When the (010) face of Rb2P2MnS6 (space group P2_1/c, monoclinic) (film thickness 18.3 Å) is calculated with DFT-r2SCAN, the electron affinity (EA) is 2.38 eV.
We ran DFT-r2SCAN on a neutral P(S) center in Cs3PS3 (space group R3m, rhombohedral) (relative to the pure elements, supercell of 28 atoms) and found that its E_f is 2.24 eV.
We ran DFT-r2SCAN on a neutral V(Ga) center (site 1 of 6) in Ga6P3As2Sb (space group Pmm2, orthorhombic) (cell size N_atoms = 24) and found that its mean radial displacement of the defect's first coordination shell (positive outward) is -0.121 Å and its maximum host-atom displacement is 0.132 Å.
When the (110) face of Cr3Si4 (space group I4/mmm, tetragonal) (film thickness 8.5 Å) is calculated with DFT-HSE06, the electron work function is 4.37 eV.
When the (100) face of CaCu2As2 (space group P4/nmm, tetragonal) (film thickness 8.2 Å) is calculated with DFT-r2SCAN, the mean NN distance is 2.537 Å, the z_max − z_min of the slab's atomic positions is 6.924 Å and the shortest nearest-neighbor distance is 2.386 Å.
We ran r2SCAN+D3(BJ) on InSiTe3 (space group C2/m, monoclinic) and found that its me* is 0.52 m_e.
When a neutral V(La) center in LaPd7 (space group Fm-3m, cubic) (cell size N_atoms = 32) is calculated with DFT-r2SCAN (remark: doubtful), the DOS within ~0.4 eV of EF is 1.143 states/eV per atom.
When a Zr(Pt) center in PtTe (space group R-3m, rhombohedral) (1 out of 14) is calculated with TM, the DOS within ~0.4 eV of EF is 0.480 states/eV per atom.
We ran DFT-PBEsol on LaAlSiO5 (space group C2/c, monoclinic) (remark: doubtful) and found that its direction-averaged hole mass mh (harmonic mean) is 2.975 m_e.
We ran PET-MAD-S 1.6 (machine-learned potential) on Ba2Sr6Mg (space group Immm, orthorhombic) and found that its E_f is 0.03 eV atom⁻¹.
We ran DFT-PBEsol on a neutral Sn vacancy in Cd2Sn2As3Sb (space group C2) (32-atom cell, from the pure elements) and found that its E_f is 1.21 eV.
When HfZn3Ga3 (space group R-3m, rhombohedral) is calculated with DFT (LDA) (remark: doubtful: it includes the strain energy of another functional's geometry), the E_f is -0.18 eV atom⁻¹.
We ran DFT-r2SCAN on the (11-20) surface of CsGaBiH (space group P3m1) (13.6 Å film) and found that its surface energy is 0.30 J m⁻².
When half-Heusler ErNiSb (space group F-43m, cubic) is calculated with DFT-HSE06, the net magnetization is 1.00 μB/atom.
We ran PET-MAD-S 1.6 (machine-learned potential) on BeCu2Br4 (space group I-42m, tetragonal) (remark: without LO-TO splitting) and found that its highest phonon wavenumber at q = 0 (without LO–TO splitting) is 466 cm-1.
When a Ge(P) center (next to 1 Ga and 3 In) in In5Ga2P2As5 (space group Cm, monoclinic) (1 out of 6) is calculated with DFT-r2SCAN, the calculated electronic gap between occupied and empty levels is 0.000 eV.
We ran DFT-PBEsol on BaSr2Zn (space group P4mm, tetragonal) and found that its c33 is 26.45 GPa, its c44 is 12.11 GPa, its Poisson's ratio (Voigt–Reuss–Hill average) is 0.220, its longitudinal sound velocity vl (polycrystalline) is 2.884 km/s, its transverse acoustic velocity vT in polycrystalline form is 1.728 km/s and its ΘD (elastic) is 164.7 K.
We ran PET-OMat-S (machine-learned potential) on a Cs(Ba) center in BaYMnS4 (space group P2_1/m, monoclinic) (1 out of 4) and found that its energy of substitution is 2.31 eV.
We ran SevenNet-0 (machine-learned potential) on Sc5Ni4Zn (space group P4/mmm, tetragonal) and found that its volume is 16.4 A^3/atom.
We ran HSE12s on a (001) slab of Mg2Pd4Sn3 (~9 Å thick ({0001} of the parent hexagonal lattice), outermost Sn replaced by Si) (remark: doubtful) and found that its electron work function is 5.02 eV.
When InAl3As3Sb (space group Pm, monoclinic) is calculated with DFT-HSE06, the calculated width of the largest electronic gap close to EF is 1.409 eV and the calculated electronic gap between occupied and empty levels is 1.409 eV.
We ran MACE-MPA-0 (machine-learned potential) on PdAuIn2 (space group Fm-3m) and found that its volume is 19.4 A^3/atom.
We ran DFT-PBEsol on ZrVGe (space group I4/mmm, tetragonal) and found that its DOS within ~0.2 eV of EF is 0.568 states/eV per atom.
When a Zr(Ti) center (next to 6 N) in Ti8Si2C3N3 (space group P-3m1, trigonal) (12.5% Zr-doped) is calculated with WC, the DOS within ~0.4 eV of EF is 0.319 states/eV per atom.